[transition-state theory on r²SCAN+rVV10] isolated Bi adatom at the A-type step (square microfacet) of Al(111) (remark: this method missed its lab check on barriers): step-edge diffusion hop rate per path along the lower side of the step at 25 °C = 1.2e+06 s⁻¹, step-edge diffusion hop rate per path along the lower side of the step at 100 °C = 2e+07 s⁻¹, step-edge diffusion hop rate per path along the lower side of the step at 250 °C = 4.9e+08 s⁻¹, step-edge diffusion hop rate per path along the lower side of the step at 400 °C = 2.9e+09 s⁻¹
[transition-state theory on RPBE with PBEsol's prefactor] isolated Cr adatom at the A-type step (square microfacet) of Rh(111) (remark: the same calculation in r2SCAN+rVV10 missed its lab check on barriers): step-edge diffusion hop rate per path along the lower side of the step at 25 °C = 220000 s⁻¹, step-edge diffusion hop rate per path along the lower side of the step at 100 °C = 6.8e+06 s⁻¹, step-edge diffusion hop rate per path along the lower side of the step at 250 °C = 3.4e+08 s⁻¹, step-edge diffusion hop rate per path along the lower side of the step at 400 °C = 2.9e+09 s⁻¹